{"compound": "amorphous In-Ga-Zn oxide (In:Ga:Zn = 2:2:1)", "system": "O atom (bonded to 1 In, 1 Ga and 1 Zn; 3.89 Å from the defect) at interstitial H (charge +1; as a hydroxyl; nearest metals Ga at 2.4 Å, In at 2.5 Å, Ga at 2.5 Å, Zn at 2.6 Å and Ga at 2.9 Å)", "method": "HSE06 on r2SCAN geometries", "remark": "such values missed their lab check; a learned potential made the glass", "¹⁷O quadrupolar coupling constant C_Q [MHz]": 3.93}
{"compound": "InGaZnO4 (amorphous, quench rate = 270 K/ps)", "system": "O atom (bonded to 3 In and 1 Ga; 2.92 Å from the defect) at an O vacancy holding one H (charge +1; as H on metal; the missing O was bonded to 2 In, 1 Ga and 1 Zn; nearest metals Ga at 1.8 Å, In at 2.2 Å, In at 2.3 Å, Zn at 2.4 Å and In at 3.6 Å)", "method": "DFT-r2SCAN", "remark": "such values missed their lab check; a learned potential made the glass", "¹⁷O quadrupolar coupling constant C_Q [MHz]": 1.94, "electric field gradient asymmetry parameter": 0.80}
{"compound": "amorphous mixed oxide of indium, gallium and zinc in the atomic proportions 5:1:6", "system": "O atom (of a hydroxyl; neighbours Zn at 2.09 Å (which has 5 O), In at 2.13 Å (6 O); H at 0.978 Å; 0.98 Å from the defect) at interstitial H (charge -1; as a hydroxyl; nearest metals In at 2.5 Å, In at 2.6 Å, Zn at 2.6 Å, Zn at 2.7 Å and In at 2.9 Å)", "method": "HSE06 on r2SCAN geometries", "remark": "such values missed their lab check; a learned potential made the glass; it may ionize in a larger cell; metals trap two of the electrons, and in HSE06 such forms are almost never as stable as charge +1; includes a lasting rearrangement of the glass", "¹⁷O quadrupolar coupling constant C_Q [MHz]": 6.22, "electric field gradient asymmetry parameter": 0.55}
{"compound": "amorphous In-Ga-Zn oxide (In:Ga:Zn = 3:1:2)", "system": "O atom (bonded to 1 In, 1 Ga and 1 Zn; 3.42 Å from the defect) at interstitial H (charge +1; as a hydroxyl; nearest metals Zn at 2.2 Å, Ga at 2.5 Å, Ga at 2.8 Å, Zn at 2.8 Å and In at 3.0 Å)", "method": "LAK on r2SCAN geometries", "remark": "such values missed their lab check; a learned potential made the glass", "¹⁷O quadrupolar coupling constant C_Q [MHz]": 5.46}
{"compound": "amorphous mixed oxide of indium, gallium and zinc in the atomic proportions 2:1:1", "system": "O atom (bonded to 4 In at 2.10 to 2.25 Å), pristine structure from quench run 7", "method": "r2SCAN with semicore states", "remark": "such values missed their lab check; a learned potential made the glass", "¹⁷O quadrupolar coupling constant C_Q [MHz]": -1.01}
{"compound": "amorphous mixed oxide of indium, gallium and zinc in the atomic proportions 1:1:2", "system": "O atom (bonded to 2 In and 1 Zn; to 2 In and 2 Zn without the defect; 3.03 Å from the defect) at interstitial H (charge -1; as a hydroxyl; nearest metals In at 2.5 Å, In at 2.6 Å, In at 2.8 Å, Zn at 2.8 Å and Ga at 3.0 Å)", "method": "DFT-r2SCAN", "remark": "such values missed their lab check; a learned potential made the glass; metals trap two of the electrons, and in HSE06 such forms are almost never as stable as charge +1; includes a lasting rearrangement of the glass; the sign means little, as η is near 1", "¹⁷O quadrupolar coupling constant C_Q [MHz]": -2.05, "electric field gradient asymmetry parameter": 0.94}
{"compound": "amorphous In-Ga-Zn oxide (In:Ga:Zn = 2:1:2)", "system": "O atom (bonded to 2 In, 1 Ga and 1 Zn; 3.20 Å from the defect) at an O vacancy (charge 0; the missing O was bonded to 2 In, 1 Ga and 1 Zn; nearest metals Zn at 1.5 Å, In at 1.9 Å, Ga at 2.5 Å, In at 2.6 Å and Zn at 3.1 Å)", "method": "HSE06 on r2SCAN geometries", "remark": "such values missed their lab check; a learned potential made the glass", "¹⁷O quadrupolar coupling constant C_Q [MHz]": -2.14}